| compound | symmetry | case | theory | surface energy γ [J/m²] |
|---|---|---|---|---|
| Zn2ZrGe2(001) | Cmcm, no. 63 | 7.6 Å thin film | PET-OMAD-S (machine-learned potential) | 1.37 |